Compound; Space group; Method; Theoretical minimum direct band gap [eV]
Na₇Te₂F₃; P4/mmm; r²SCAN; 3.17
SnNCl; Pmmn; HSE; 2.20